Simulation summary

Crystal; System; Method; Remark; Stable charge with the Fermi level at the VBM of GaAs [e]; Stable charge with the Fermi level at the CBM of GaAs [e]
V_Ga near the interface of HfO2 with the (110) face of GaAs; distance into GaAs from interface 2 of 1.1 Å, interface 2 being the lower (110) face of GaAs against HfO2, neighbours 3 As + 1 O; DFT (r2SCAN); "one site in one model; shallow levels aren't counted; includes a wider rearrangement of the stack; the defect moves or rebonds away from this site"; -1; -3